Computed values

compound, space group, case, method, remark, result
GaAl3As2Bi2, No. 156, -, MS-B86bl, -, mean atomic volume 27.8 Å³ per atom
Hg3CaF8, No. 221, -, PBEsol, -, "average high-frequency dielectric constant 3.328; n_avg (long-wavelength limit, mean over directions) 1.824; linear birefringence (e-ray index minus o-ray index) 0.000"
SnGe3Si6, No. 160, +1.2% equibiaxial strain in (0001), PBEsol, without LO-TO splitting, highest-frequency Γ mode without LO–TO splitting 466 cm^-1
Y4P3Se, No. 139, -, HSE06, -, density of electronic states g(E) within roughly 0.2 eV on either side of the Fermi level 0.181 states/eV per atom